Calculated properties

HfO2 (amorphous, 6.7 surface OH per nm²), Hf atom (in C6H17HfN2O; bonded to O and 2 N, and to 3 O of the surface) of the adsorbed product of the step O-Hf(NEtMe)3* + H2O → O-Hf(NEtMe)2(OH)* + HNEtMe (earlier: Hf(NEtMe)4 binds at O-H and loses NEtMe as HNEtMe), coverage 0.84 per nm²; HSE06 ΔSCF on r2SCAN+rVV10 geometries (remark: not checked against measurements; one small patch, and a learned potential made the glass; the product may have lower forms; less sure for a transition metal in a compound); core-level Hf 4f7/2 binding-energy shift (relative to Hf bonded to 4 N in gaseous Hf(NEtMe)4): -0.22 eV